DFT results

Compound, Space group, Theory, Electronic DOS at the Fermi energy [per eV per atom]
Au₃InZr₄, "P4/mmm, tetragonal", r²SCAN, 0.74
CuPd2Te4, C2/m, r²SCAN, 0.57
AuSe₄Sn, "C2/m, monoclinic", r²SCAN+rVV10, 0.29
Al₅IrSc₆, "Cmmm, orthorhombic", r²SCAN, 0.32
Ag₃AuY₄, "P4/mmm, tetragonal", r²SCAN, 0.54
filled skutterudite As₁₂CaRu₄, -, r²SCAN, 0.32
SrCa2Ag6, P6/mmm, r²SCAN, 0.35
Cs₃Cu₈Se₆, "C2/m, monoclinic", r²SCAN, 0.32
ZrIrPtIn, I-4m2, r²SCAN, 0.11
Ge₇Re₃, "Cmcm, orthorhombic", r²SCAN, 0.16
La6ScZn2, C2/m, r²SCAN, 1.09
Sr5MgIn4, P4/mmm, r²SCAN, 0.57
NiPt₂W, "Pmmm, orthorhombic", r²SCAN, 0.69
AlGaHfZn, "Pmmm, orthorhombic", r²SCAN, 0.22
CrCo2Rh9, P4/mmm, r²SCAN, 0.89
Y4Pd2Ag, R-3m, r²SCAN, 0.63